IrGa2O6, (010) film, ~10 Å thick, indexed on the ordered crystal's axes; DFT (r2SCAN); density of states within about 0.2 eV of the Fermi level: 0.479 states/eV per atom
VMoMnFeAl (R3m, #160), (11-20) slab, slab thickness = 8.1 Å; OFR2; density of states within about 0.2 eV of the Fermi level: 0.851 states/eV per atom
VPd2Au2 (I4/mmm, #139); MS-B86bl; density of states within about 0.2 eV of the Fermi level: 0.854 states/eV per atom
Hf2Pt3Pd (P4mm, #99), (1 1 0) slab, slab thickness = 4.8 Å; DFT (r2SCAN) (remark: doubtful); density of states within about 0.2 eV of the Fermi level: 0.496 states/eV per atom